Calculated properties

Q: What does the study of a defect (r²SCAN+rVV10, against HSE06's band edges) give for a Cl_S center in InAsS4 (I-4, No. 82)?
A: The defect's formation energy in mid-gap, under the growth that favours it is 0.99 eV.

Task: estimate the the study of a defect (r²SCAN, against HSE06's band edges) result for a N_i center in beta-bismuth orthoniobate.
Answer: defect's formation energy in mid-gap, under the growth that favours it 4.50 eV and interstitial's formation energy in mid-gap, from its element 3.47 eV

Q: What does the study of a defect (r²SCAN, against HSE06's band edges) give for a Ni_In center in ZnIn2SnO6 (R3, No. 146)?
A: The defect's formation energy in mid-gap, under the growth that favours it is 0.96 eV.

Q: What does the study of a defect (r²SCAN+rVV10, against HSE06's band edges) give for a Fe_Al center in AgCd2AlTe4 (I-42m, No. 121)?
A: The defect's formation energy in mid-gap, under the growth that favours it is 0.48 eV.

Task: estimate the the study of a defect (r²SCAN, against HSE06's band edges) result for a Cl_O center in calcium metagermanate perovskite (Pnma, No. 62).
Answer: defect's formation energy in mid-gap, under the growth that favours it 2.50 eV

Task: estimate the the study of a defect (r²SCAN, against HSE06's band edges) result for a Co_i center in Cd4Se3S (Pmn21, No. 31).
Answer: defect's formation energy in mid-gap, under the growth that favours it 1.21 eV and interstitial's formation energy in mid-gap, from its element 1.21 eV

Task: estimate the the study of a defect (r²SCAN+rVV10, against HSE06's band edges) result for a P_i center in B1 lead sulphide.
Answer: defect's formation energy in mid-gap, under the growth that favours it 2.66 eV and interstitial's formation energy in mid-gap, from its element 2.66 eV

Task: estimate the the study of a defect (r²SCAN+rVV10, against HSE06's band edges) result for a N_i center in BaSn2S3 (P21/m, No. 11).
Answer: defect's formation energy in mid-gap, under the growth that favours it 2.37 eV and interstitial's formation energy in mid-gap, from its element 1.34 eV

Task: estimate the the study of a defect (r²SCAN+rVV10, against HSE06's band edges) result for a Cu_i center in MgHg2Cd2Se5 (I-4m2, No. 119).
Answer: defect's formation energy in mid-gap, under the growth that favours it 0.46 eV and interstitial's formation energy in mid-gap, from its element 0.46 eV

Task: estimate the the study of a defect (r²SCAN, against HSE06's band edges) result for interstitial O in MgGa2GeN4 (I-42m).
Answer: defect's formation energy in mid-gap, under the growth that favours it 6.44 eV and interstitial's formation energy in mid-gap, from its element 1.37 eV

Q: What does the study of a defect (r²SCAN+rVV10, against HSE06's band edges) give for a Bi_Te center in Mg3ZnTe4 (P-43m, No. 215)?
A: The defect's formation energy in mid-gap, under the growth that favours it is 1.45 eV.

Q: What does the study of a defect (r²SCAN, against HSE06's band edges) give for an Al_C center in cubic diamond (carbon)?
A: The defect's formation energy in mid-gap, under the growth that favours it is 6.79 eV.

Task: estimate the the study of a defect (r²SCAN, against HSE06's band edges, with one trapped carrier's self-interaction removed) result for a V_Ca center in Ca2Ge7O16 (P-4b2, No. 117).
Answer: defect's formation energy in mid-gap, under the growth that favours it 3.40 eV

Task: estimate the the study of a defect (r²SCAN, against HSE06's band edges, with one trapped carrier's self-interaction removed) result for an Al_i center in LuGG garnet.
Answer: defect's formation energy in mid-gap, under the growth that favours it 2.09 eV and interstitial's formation energy in mid-gap, from its element -1.03 eV

Task: estimate the the study of a defect (r²SCAN, against HSE06's band edges) result for V on In's site in CuAu-ordered InGaP2 (P-4m2).
Answer: defect's formation energy in mid-gap, under the growth that favours it 1.35 eV

Task: estimate the the study of a defect (r²SCAN, against HSE06's band edges) result for a Se_i center in Bi6MoO12 (R-3, No. 148).
Answer: defect's formation energy in mid-gap, under the growth that favours it 1.51 eV and interstitial's formation energy in mid-gap, from its element 1.23 eV

Task: estimate the the study of a defect (r²SCAN, against HSE06's band edges) result for Ag on Be's site in Be4Te3Se (P-4m2).
Answer: defect's formation energy in mid-gap, under the growth that favours it 0.41 eV

Task: estimate the the study of a defect (r²SCAN+rVV10, against HSE06's band edges, with one trapped carrier's self-interaction removed) result for a Sc_Sr center in Sr4Bi2O (I4mm, No. 107).
Answer: defect's formation energy in mid-gap, under the growth that favours it 0.47 eV and defect's formation energy in mid-gap on its cheapest site, under the growth that favours it 0.47 eV

Q: What does the study of a defect (r²SCAN+rVV10, against HSE06's band edges, with one trapped carrier's self-interaction removed) give for a K_i center in Mg2HgTe3 (Cc, No. 9)?
A: The defect's formation energy in mid-gap, under the growth that favours it is 1.41 eV and the interstitial's formation energy in mid-gap, from its element is -0.56 eV.

Task: estimate the the study of a defect (r²SCAN+rVV10, against HSE06's band edges) result for V on In's site in CuAu-ordered InGaSb2 (P-4m2).
Answer: defect's formation energy in mid-gap, under the growth that favours it 1.27 eV

Q: What does the study of a defect (r²SCAN, against HSE06's band edges) give for a C_O center in cuprite dicopper oxide?
A: The defect's formation energy in mid-gap, under the growth that favours it is 4.39 eV.

Task: estimate the the study of a defect (r²SCAN, against HSE06's band edges) result for a C_i center in zinc orthosilicate-IV.
Answer: defect's formation energy in mid-gap, under the growth that favours it 3.60 eV and interstitial's formation energy in mid-gap, from its element 3.60 eV

Q: What does the study of a defect (r²SCAN, against HSE06's band edges) give for an Ag_Cu center in Cu2ZnSiSe2S2 (C2, No. 5)?
A: The defect's formation energy in mid-gap, under the growth that favours it is 0.49 eV.

Task: estimate the the study of a defect (r²SCAN, against HSE06's band edges) result for interstitial F in CaMgTi2O6 (R3).
Answer: defect's formation energy in mid-gap, under the growth that favours it 2.36 eV and interstitial's formation energy in mid-gap, from its element -0.96 eV

Task: estimate the the study of a defect (r²SCAN, against HSE06's band edges, with one trapped carrier's self-interaction removed) result for a Ga_Si center in 4H-carborundum.
Answer: defect's formation energy in mid-gap, under the growth that favours it 1.18 eV and defect's formation energy in mid-gap on its cheapest site, under the growth that favours it 1.18 eV

Task: estimate the the study of a defect (r²SCAN+rVV10, against HSE06's band edges) result for interstitial Ag in Bi4SiSe7 (P-3m1).
Answer: defect's formation energy in mid-gap, under the growth that favours it 0.06 eV and interstitial's formation energy in mid-gap, from its element 0.06 eV

Q: What does the study of a defect (r²SCAN+rVV10, against HSE06's band edges) give for N on O's site in CO2 (P42/mnm)?
A: The defect's formation energy in mid-gap, under the growth that favours it is 3.77 eV.

Task: estimate the the study of a defect (r²SCAN, against HSE06's band edges) result for a Ca_Sc center in Ba5Sc6O14 (Cmc21, No. 36).
Answer: defect's formation energy in mid-gap, under the growth that favours it 0.45 eV

Task: estimate the the study of a defect (r²SCAN, against HSE06's band edges) result for a K_Cd center in Cu2CdGeTeS3 (Cm, No. 8).
Answer: defect's formation energy in mid-gap, under the growth that favours it 1.39 eV and defect's formation energy in mid-gap on its cheapest site, under the growth that favours it 1.39 eV

Task: estimate the the study of a defect (r²SCAN, against HSE06's band edges) result for interstitial N in Sr2Ga2O5 (Pbca).
Answer: defect's formation energy in mid-gap, under the growth that favours it 4.74 eV and interstitial's formation energy in mid-gap, from its element 3.71 eV

Q: What does the study of a defect (r²SCAN+rVV10, against HSE06's band edges) give for a Cl_i center in Bi4As2S3 (P-3m1, No. 164)?
A: The defect's formation energy in mid-gap, under the growth that favours it is -0.27 eV and the interstitial's formation energy in mid-gap, from its element is -1.97 eV.

Q: What does the study of a defect (r²SCAN+rVV10, against HSE06's band edges, with one trapped carrier's self-interaction removed) give for interstitial Na in Rb2US4 (I4/mmm)?
A: The defect's formation energy in mid-gap, under the growth that favours it is 0.47 eV and the interstitial's formation energy in mid-gap, from its element is -1.73 eV.